formula & symmetry & case & method & remark & net magnetization [μ_B/atom] & expt. \\
\hline
Cu3Au-type VPt$_3$ & - & +3% uniaxial strain along [001], other dimensions held & HISS & - & 0.30 & unstrained VPt3 (Cu3Au type, Pm-3m): saturation moment per atom = 0.0253 μB (atomically ordered) \\
Mg2 Mn3 S1 Te4 & R3m, rhombohedral & - & AK13 & not the ground state & 1.50 & - \\
BaMoF6 & R-3 & - & r2SCAN & - & 0.25 & - \\
Cr1 Cu1 Te4 & P2/m, monoclinic & -1.5% biaxial strain in the (100) plane & HSEsol & - & 0.50 & - \\